Simulation summary

Formula	Space group	System	Theory	Computed smallest direct gap [eV]
tetragonal ordered Ga<sub>0.8</sub>Al<sub>0.2</sub>P	I-4, #82	-	HSE06@PBE	3.039
SnSSe	-	sheet	hybrid DFT (HSE06)	1.673